Computed values

HSE06 hybrid DFT run on ordered Zr0.5Ti0.5VN (No. 6) finished: density of states N(E) averaged over approximately EF ± 0.2 eV = 0.348 states/eV per atom
r2SCAN+D3(BJ) run on ZrS2Br2 (No. 12) (remark: doubtful) finished: effective mass of electrons = 1.82 m₀
DFT-LDA run on lead tantalum oxide (PbTa2O6) (No. 123) finished: polycrystalline shear modulus in the Voigt-Reuss-Hill approximation = 94.47 GPa, Young's modulus E in the Hill approximation = 248.9 GPa, elastic stiffness coefficient c11 = 459.2 GPa, elastic stiffness coefficient c12 = 80.89 GPa, elastic stiffness coefficient c13 = 134.5 GPa
SevenNet-l3i5 (machine-learned potential) run on Na4Br2IClF4 (No. 38) finished: cell volume per atom = 21.0 A^3/atom
r2SCAN meta-GGA run on SrLa2Zn3 intermetallic (No. 123), on the lattice of CaLa2Zn3 finished: ρλ along the c-axis = 24.95 10⁻¹⁶ Ω m²
r2SCAN meta-GGA run on Ba2Cu2SSe2 (No. 12) (remark: doubtful) finished: orientationally averaged electronic relative permittivity εr,∞ = 7.211, n_avg (long-wavelength limit, mean over directions) = 2.685
DFT (PBEsol) run on GeSi5C2 (Amm2), on the lattice of SnSi5C2 finished: density of states N(E) averaged over approximately EF ± 0.2 eV = 0.217 states/eV per atom
PET-OMat-S (machine-learned potential) run on ordered W0.375Mo0.625 (No. 229) finished: cell volume per atom = 15.9 A^3/atom
evGW0@r2SCAN run on yttrium niobium sulfide (YNbS4) (No. 15) finished: theoretical minimum vertical band gap = 1.369 eV
PET-MAD-S 1.6 (machine-learned potential) run on RhIn2 intermetallic (No. 140) (remark: doubtful) finished: compression modulus = 104 GPa
DD-r2SCANH run on HfGeO4 (No. 65), at 20 GPa finished: theoretical minimum vertical band gap = 4.641 eV
DFT-LDA run on SrCdAsI (R-3m) finished: lowest zone-centre optic mode frequency (negative when imaginary) = 29.50 cm⁻¹
HSE06 hybrid DFT run on ordered LiIn0.5Ga0.5Se2 (No. 82) finished: theoretical minimum vertical band gap = 2.852 eV
DFT (PBEsol) run on barium zinc bismuth hydride (BaZnBiH) (No. 156) finished: compression modulus = 42 GPa
PET-OMAD-S (machine-learned potential) run on BaAg2SeTe (P3m1) finished: cell volume per atom = 27.7 A^3/atom
r2SCAN meta-GGA run on lithium yttrium rhodium antimonide (LiYRhSb) (No. 216) finished: lattice constant a = 6.622 Å, theoretical density = 7.332 g/cm3, average nearest-neighbor distance ⟨dNN⟩ = 2.867 Å